[PBEsol] Cs₂CaCd₂Se₄ in C2/m, (010) biaxial strain, ε = -2% (remark: without LO-TO splitting): top zone-centre optical mode = 214 cm^-1
[HSE06] In₂Se in P3̄m1 (remark: without LO-TO splitting): top zone-centre optical mode = 118 cm^-1
[HSE06] Zr₂Ir in I4/mmm (remark: without LO-TO splitting): top zone-centre optical mode = 255 cm^-1
[r2SCAN] BiAlF6 in R-3 (remark: without LO-TO splitting): top zone-centre optical mode = 595 cm^-1